Computed values

Ta4GaC2 (Cmcm) by DFT (r2SCAN) -> unscreened Drude plasma energy 3.33 eV, smallest principal value of unscreened ħω_p 2.63 eV, ħω of the lowest plasmon 22.10 eV, total solar absorptance of an opaque surface 44 %, VLT (10 nm film) 22 %, width of the photon-energy range with hyperbolic dispersion 0.00 eV